First-principles data

Q: What does PBEsol give for trigonal PbCdTeO6 (space group P312)?
A: The energy of formation is -1.01 eV/atom.

Task: estimate the PET-OMAD-S (machine-learned potential) result for RhCuAl2 (space group P4/mmm) (remark: without LO-TO splitting).
Answer: top optical phonon 364 cm-1